Formula, Space group, Theory, Result
Ir3Pd13Sb16, No. 164, r²SCAN, bulk elastic modulus 123 GPa
ZrSnO3, R-3, r²SCAN, net spin moment 0.0 μB per atom